Calculated properties

InAlN₂ in R3̄m | DFT (PBE) (remark: without LO-TO splitting) | highest zone-center phonon frequency 590 cm⁻¹